{"formula": "Na2N3Br", "sg": "P4/mbm", "xc": "mBEEF", "atomic volume [Å³ per atom]": 17.3}